- a-InGaZnO4 (cooling rate 3 K/ps), O atom (bonded to 2 In, 1 Ga and 1 Zn at 1.87 to 2.36 Å), defect-free, quenched sample 3: r2SCAN with semicore states (remark: such values missed their lab check; a learned potential made the glass) C_Q(¹⁷O) 4.72 MHz
- amorphous In-Ga-Zn oxide (In:Ga:Zn = 1:3:2), O atom (bonded to 1 In, 1 Ga and 2 Zn at 1.94 to 2.19 Å) (the lower in coupling of 2 such), defect-free, quenched sample 3: r2SCAN with semicore states (remark: such values missed their lab check; a learned potential made the glass) C_Q(¹⁷O) 1.45 MHz
- amorphous indium gallium oxide with an atomic In:Ga ratio of 1:5, O atom (bonded to 1 In and 2 Ga; 2.52 Å from the defect) at an O vacancy holding two H (charge 0; as two H on metals; the missing O was bonded to 1 In and 3 Ga; nearest metals Ga at 2.1 Å, Ga at 2.1 Å, In at 2.3 Å, Ga at 2.8 Å and In at 3.5 Å): HSE06 on r2SCAN geometries (remark: such values missed their lab check; a learned potential made the glass) C_Q(¹⁷O) 4.70 MHz
- amorphous gallium zinc oxide with an atomic Ga:Zn ratio of 5:1, O atom (bonded to 2 Ga; 3.90 Å from the defect) at an O vacancy holding two H (charge 0; as two H on metals; the missing O was bonded to 2 Ga and 2 Zn; nearest metals Zn at 1.8 Å, Ga at 2.0 Å, Ga at 2.1 Å, Zn at 2.3 Å and Ga at 3.3 Å): HSE06 on r2SCAN geometries (remark: such values missed their lab check; a learned potential made the glass) C_Q(¹⁷O) 5.96 MHz